1. PbSe₂Sr in No. 123: PET-OMAD-S (machine-learned potential) lowest optical phonon at the zone centre (negative if imaginary) 34.93 cm⁻¹
2. V2Al3 in C2/m, -2% uniaxial strain along [001]: r2SCAN meta-GGA volume 14.2 Å³/atom
3. CuNiSn₄ in No. 123, under +2.4% shear between [110] and [001]: HSE12s density of states within about 0.2 eV of the Fermi level 0.345 states/eV per atom, energy relative to the unstrained cell 1.030 meV/atom, shear stress 0.547 GPa
4. AuCaGe₂Li in No. 119: r2SCAN meta-GGA formation energy -0.58 eV/atom